First-principles data

We ran HSE06 on an O vacancy with added S near the interface of amorphous HfO2 on amorphous In2O3 (0.0 Å into the amorphous HfO2 from interface 1) (remark: one site in one model; the defect moves or rebonds away from this site; its depth differs with its charge; this method missed its lab check) and found that its isotropic S-33 hyperfine coupling constant of the atom with the largest spin density, charge state +5 is 138.7 MHz.

We ran HSE06 on an O vacancy with added S near the interface of amorphous HfO2 on amorphous SiO2 (0.3 Å into the amorphous HfO2 from interface 1) (remark: one site in one model; the passivant doesn't stay bonded at the defect; this method missed its lab check) and found that its isotropic S-33 hyperfine coupling constant of the atom with the largest spin density, charge state +5 is 29.9 MHz.